DFT results

Task: estimate the r2SCAN-D4//PBE0-D3(BJ) result for the gas-phase reaction Zr(NEtMe)(OMe)3 → ZrH(OMe)3 + MeN=CHMe (remark: not checked against measurements).
Answer: 298 K reaction enthalpy 173.4 kJ mol⁻¹

Q: What does r2SCAN meta-GGA give for Rh in Fm-3m, no. 225 ([100] tensile deformation with full transverse and shear relaxation) (remark: not checked against measurements; run without spin, though a magnetic state lies lower at the highest stress; in r2SCAN an instability sets in before the peak)?
A: The critical engineering strain εc at peak tensile stress is 30 %.